Simulation summary

Compound & Symmetry & System & Method & Remark & Result \\
\hline
tin interstitial in amorphous Ta$_{3}$N$_{5}$ & - & total cell charge +2, mean over cells of the lowest-energy site & DFT (r2SCAN) & a learned potential made the glass & Bader charge of Sn 1.35 e; total spin moment M$_{tot}$ 0.0 Bohr magnetons \\
MoP & P$\bar{6}$m2 & added Sn atom, on a P site, having kicked out the P atom & DFT (r2SCAN) & - & Bader charge on Sn 0.17 e; local magnetic moment on Sn 0 Bohr magnetons; trace of the relaxation volume tensor 27.5 Å3; closest Sn-P contact 2.56 Å; closest Sn-Mo contact 2.58 Å \\
β-Ga$_{2}$O$_{3}$ & - & Sn-for-Ga substitution paired with a F-for-O substitution, charge 0, on the O site with 3 Ga at 1.84 to 1.94 Å and the Ga site with 6 O at 1.94 to 2.07 Å, atom: Sn with 5 O at 2.12 to 2.37 Å and 1 F at 2.70 Å, part of the defect & DFT (r2SCAN) & - & Sn Bader charge q (ground state) 1.59 e \\
Ni$_{2}$Al$_{3}$ & P$\bar{3}$m1 & vacancy-assisted Sn migration, on the Al sublattice, in a pair with one Al vacancy & DFT (r2SCAN) & - & net Bader charge of the Sn atom in the transition state -0.09 e; μ(Sn) at the transition state 0 Bohr magnetons; transition-state relaxation volume 4.0 Å3; d$_{min}$(Sn-Ni) at the TS 2.47 Å; d$_{min}$(Sn-Al) at the TS 2.79 Å \\
ZrSi$_{2}$ & Cmcm & interstitial Sn diffusion, c < a < b setting & DFT (r2SCAN) & - & net Bader charge of the Sn atom in the transition state -0.02 e; μ(Sn) at the transition state 0 Bohr magnetons; transition-state relaxation volume 27.4 Å3; d$_{min}$(Sn-Zr) at the TS 2.72 Å; d$_{min}$(Sn-Si) at the TS 2.83 Å \\
dried amorphous SiO$_{2}$ surface with strained, exposed Si and a free OH density of 1.4 nm⁻² & - & Sn atom (bonded to 4 N, and to O of the surface) of intact adsorbed Sn(NMe2)4, areal coverage of 0.69 per square nanometer & r2SCAN on r2SCAN+rVV10 geometries & one small patch, and a learned potential made the glass; the surface is metastable, as it has a lower form & ground-state QTAIM charge of Sn 2.17 e; Bader charge on core-ionised Sn, counting the hole's positive charge 2.35 e; number of electrons gained by the adsorbate on core-hole formation from Bader analysis, which overestimates the charge transfer 0.19 \\
TaSi$_{2}$ & P6$_{2}$22 & Sn-for-Si substitution & DFT (r2SCAN) & - & Bader charge on Sn -0.14 e; local magnetic moment on Sn 0 Bohr magnetons; trace of the relaxation volume tensor 9.4 Å3; closest Sn-Si contact 2.66 Å; closest Sn-Ta contact 2.70 Å \\
CoSi$_{2}$ & Fm$\bar{3}$m & cleavage through a sheet of Sn on Si sites in the (111) plane, CaF2-type structure, coverage 2.05 Sn nm⁻² or 1 per 4 2D primitive cells, neutral supercell, fracture between atomic layers separated by 1.53 Å, both surfaces Si-terminated, reference with Sn already in the crystal & DFT (r2SCAN) & - & Bader charge on Sn 0.61 e; closest Sn-Co contact 2.416 Å; sheet-normal dilatation 0.10 Å \\